Simulation summary

r2SCAN+rVV10 predicts that one Se atom on free-standing monolayer h-BN with a single N vacancy (the relaxed defect's two sides differ, and one is called the upper) (remark: only between two bound sites, not for getting free; leaving the opening costs more) has a zero-point correction to the barrier to pass through the sheet from where it lands (from above) of 0.01 eV.
r2SCAN+rVV10 gives one H atom on free-standing pristine monolayer h-BN (remark: bonds of the sheet break open; the atom probably desorbs more easily than it passes) a zero-point correction to the barrier to pass through the sheet from where it lands of 0.22 eV.
r2SCAN+rVV10 gives a pristine free-standing hexagonal SiO2 bilayer with one Se atom on it (remark: the atom probably desorbs more easily than it passes) a zero-point correction to the barrier to pass through the sheet from where it lands of 0.01 eV.
r2SCAN+rVV10 gives atomic selenium (one atom) on freestanding 1L 1H-WS2 with one vacancy in the top S sublayer (remark: bonds of the sheet break open; the guest pulls one of the sheet's atoms from its place; the atom probably desorbs more easily than it passes) a zero-point correction to the barrier to pass through the sheet from where it lands (from above) of 0.00 eV.